{"compound": "HgGeTe2", "system": "2D slab, biaxially strained in plane by +2.4%", "method": "CHGNet 0.3.0 (machine-learned potential)", "strain energy per atom [meV/atom]": 1.621, "average in-plane stress (tensile positive) [N/m]": 0.249}
{"compound": "trigonal TaV2MoCN3", "space_group": "No. 156", "system": "(0001) plane strained biaxially by -2.4%", "method": "MACE-MPA-0 (machine-learned potential)", "strain energy per atom [meV/atom]": 22.93, "average in-plane stress (tensile positive) [GPa]": -16.21}
{"compound": "hexagonal NiMoP2", "space_group": "No. 194", "system": "-1.2% uniaxial strain parallel to [0001]", "method": "MACE-MPA-0 (machine-learned potential)", "strain energy per atom [meV/atom]": 1.536, "uniaxial stress (+ tensile, − compressive) [GPa]": -3.103}
{"compound": "Ga3AlO6", "space_group": "Cm", "system": "+1% uniaxial strain along [001]", "method": "LDA", "strain energy per atom [meV/atom]": 0.735, "uniaxial stress (+ tensile, − compressive) [GPa]": 2.352}
{"compound": "24R-ZnS", "space_group": "R3m", "system": "-1.5% biaxial strain in the (11-20) plane", "method": "PET-OMat-S (machine-learned potential)", "strain energy per atom [meV/atom]": 3.779, "average in-plane stress (tensile positive) [GPa]": -1.981}
{"compound": "trigonal Ga4TeSeS2", "space_group": "No. 156", "system": "(0001) plane strained biaxially by -3.6%", "method": "PET-OMAD-S+D3(BJ) (machine-learned potential)", "strain energy per atom [meV/atom]": 22.97, "average in-plane stress (tensile positive) [GPa]": -4.666}
{"compound": "monoclinic Al2GaP3", "space_group": "No. 9", "system": "(001) plane strained biaxially by -1.5%", "method": "PET-MAD-S 1.6 (machine-learned potential)", "strain energy per atom [meV/atom]": 5.688, "average in-plane stress (tensile positive) [GPa]": -2.976}
{"compound": "Cu2InGaO4", "space_group": "P-3m1", "system": "+1.5% uniaxial strain along [0001], other dimensions held", "method": "MACE-MPA-0+D3(BJ) (machine-learned potential)", "strain energy per atom [meV/atom]": 3.084, "uniaxial stress (+ tensile, − compressive) [GPa]": 5.127}
{"compound": "HfSnSe2Te2", "system": "sheet, +0.5% biaxial strain in its plane", "method": "MACE-MPA-0 (machine-learned potential)", "strain energy per atom [meV/atom]": 0.434, "average in-plane stress (tensile positive) [N/m]": 0.298}
{"compound": "trigonal Ge3Si", "space_group": "No. 164", "system": "(11-20) plane strained biaxially by +1%", "method": "PET-OMAD-S (machine-learned potential)", "strain energy per atom [meV/atom]": 2.153, "average in-plane stress (tensile positive) [GPa]": 1.547}
{"compound": "HgZn3S3Te", "space_group": "Cm", "system": "+0.75% uniaxial strain along [001]", "method": "LDA", "remark": "doubtful: it includes the strain energy of another functional's geometry", "strain energy per atom [meV/atom]": 0.834}
{"compound": "TaVO5", "space_group": "P21/m", "system": "+3.6% biaxial strain in the (001) plane", "method": "PBE+D3(BJ)", "strain energy per atom [meV/atom]": 23.02, "average in-plane stress (tensile positive) [GPa]": 8.037}
{"compound": "Co3Ag", "space_group": "Imm2", "system": "+3% shear strain between [001] and [010]", "method": "MACE-MPA-0 (machine-learned potential)", "strain energy per atom [meV/atom]": 0.452, "shear stress [GPa]": 0.424}
{"compound": "cubic MgZnAl4O8", "space_group": "No. 216", "system": "-3% uniaxial strain parallel to [001]", "method": "MACE-MPA-0 (machine-learned potential)", "strain energy per atom [meV/atom]": 4.578, "uniaxial stress (+ tensile, − compressive) [GPa]": -4.825}
{"compound": "Bi3SbTe6", "system": "2D slab, biaxially strained in plane by +3.2%", "method": "MS2", "strain energy per atom [meV/atom]": 13.83, "average in-plane stress (tensile positive) [N/m]": 2.074}
{"compound": "hexagonal TaCuS2", "space_group": "No. 186", "system": "(0001) plane strained biaxially by +1.5%", "method": "PET-OMAD-S (machine-learned potential)", "strain energy per atom [meV/atom]": 4.300, "average in-plane stress (tensile positive) [GPa]": 2.918}
{"compound": "trigonal TiNbAlC", "space_group": "No. 164", "system": "uniaxially strained by +2.4% along [1-100], zero transverse strain", "method": "LDA", "strain energy per atom [meV/atom]": 7.891, "uniaxial stress (+ tensile, − compressive) [GPa]": 7.716}
{"compound": "Cu2SeSO8", "space_group": "Amm2", "system": "-3% biaxial strain in the (001) plane", "method": "PET-OMat-S+D3(BJ) (machine-learned potential)", "strain energy per atom [meV/atom]": 9.926, "average in-plane stress (tensile positive) [GPa]": -4.827}
{"compound": "BaSrTi2O6", "space_group": "Amm2", "system": "+3% biaxial strain in the (001) plane", "method": "rigid-ion Morse (force field)", "remark": "doubtful", "strain energy per atom [meV/atom]": 22.81, "average in-plane stress (tensile positive) [GPa]": 9.332}
{"compound": "W2Se3Te", "space_group": "P3m1", "system": "-1.2% uniaxial strain along [1-100]", "method": "rev-vdW-DF2", "strain energy per atom [meV/atom]": 1.725, "uniaxial stress (+ tensile, − compressive) [GPa]": -2.090}
{"compound": "trigonal Se", "system": "(0001)-plane biaxial strain: +2%, cell clamped out of plane", "method": "r2SCAN+D3(BJ)", "strain energy per atom [meV/atom]": 0.467, "average in-plane stress (tensile positive) [GPa]": 0.545}
{"compound": "In3GaSe3S", "space_group": "P3m1", "system": "+2.4% biaxial strain in the (0001) plane", "method": "PBE+D3(BJ)", "strain energy per atom [meV/atom]": 7.708, "average in-plane stress (tensile positive) [GPa]": 1.748}
{"compound": "rhombohedral Al2PAs", "space_group": "No. 160", "system": "(0001) plane strained biaxially by +1.5%", "method": "MACE-MPA-0 (machine-learned potential)", "strain energy per atom [meV/atom]": 5.403, "average in-plane stress (tensile positive) [GPa]": 2.593}
{"compound": "NbMo5N6", "space_group": "C2/m", "system": "+1.5% uniaxial strain along [001]", "method": "PET-OMat-S (machine-learned potential)", "strain energy per atom [meV/atom]": 4.258, "uniaxial stress (+ tensile, − compressive) [GPa]": 8.766}
{"compound": "tetragonal HfZr4O10", "space_group": "No. 87", "system": "(001) plane strained biaxially by +0.75%", "method": "PET-OMat-S+D3(BJ) (machine-learned potential)", "strain energy per atom [meV/atom]": 2.243, "average in-plane stress (tensile positive) [GPa]": 4.337}
{"compound": "trigonal HgZn2SeTe2", "space_group": "No. 156", "system": "(0001) plane strained biaxially by -3.6%", "method": "GGA-PBEsol", "strain energy per atom [meV/atom]": 21.44, "average in-plane stress (tensile positive) [GPa]": -3.442}
{"compound": "hexagonal SiO2", "space_group": "No. 180", "system": "+3% uniaxial strain parallel to [1-100]", "method": "non-SCC DFTB (tight binding)", "strain energy per atom [meV/atom]": 4.572, "uniaxial stress (+ tensile, − compressive) [GPa]": 3.862}
{"compound": "orthorhombic SiGeO4", "space_group": "No. 65", "system": "-1.5% uniaxial strain parallel to [001]", "method": "PET-OMAD-S (machine-learned potential)", "strain energy per atom [meV/atom]": 3.012, "uniaxial stress (+ tensile, − compressive) [GPa]": -7.580}
{"compound": "rhombohedral SnGe", "space_group": "No. 160", "system": "(0001) plane strained biaxially by -1.6%", "method": "MACE-MPA-0 (machine-learned potential)", "strain energy per atom [meV/atom]": 3.807, "average in-plane stress (tensile positive) [GPa]": -1.357}
{"compound": "ZrGeO4", "space_group": "I41/a", "system": "+2.25% uniaxial strain along [001]", "method": "rigid-ion Morse (force field)", "strain energy per atom [meV/atom]": 5.075, "uniaxial stress (+ tensile, − compressive) [GPa]": 6.550}
{"compound": "sinoite (Si2N2O)", "system": "+2% uniaxial strain parallel to [100]", "method": "PET-MAD-S 1.6 (machine-learned potential)", "strain energy per atom [meV/atom]": 4.169, "uniaxial stress (+ tensile, − compressive) [GPa]": 5.669}
{"compound": "rhombohedral Li8SnO6", "space_group": "No. 148", "system": "(10-10) plane strained biaxially by +2%", "method": "rigid-ion Morse (force field)", "strain energy per atom [meV/atom]": 4.355, "average in-plane stress (tensile positive) [GPa]": 3.939}